{"formula": "hydroxylated tetragonal SrTiO3(001), SrO-ended, with 3.3 OH that bridge two Sr and 3.3 lattice OH per nm²", "case": "etch step *Sr + *OH + HF(g) + H2O(g) → *Sr-F + H2O(g) + H2O(g) (HF turning OH into H2O, with H2O as the proton's relay, with its F going to Sr), 1.21 nm² cell", "xc": "r²SCAN+rVV10", "remark": "the saddle covers only a later part of the step; the saddle may be that of another motion; the surface is metastable, as it has a lower form", "Sr-F distance at the transition state (a bond that the reaction forms) [Å]": 3.47, "O-H distance at the transition state (a bond that the reaction forms, shorter of two) [Å]": 0.98, "O-H distance at the transition state (a bond that the reaction forms, longer of two) [Å]": 1.02, "F-H distance at the transition state (a bond that the reaction breaks) [Å]": 1.75, "O-H distance at the transition state (a bond that the reaction breaks) [Å]": 2.72, "O-Sr distance at the transition state (a bond that the reaction breaks, shorter of two) [Å]": 2.62}